Simulation summary

- K1 Li6 O6 W1 in #166: HSE06 calculated band gap 1.8 eV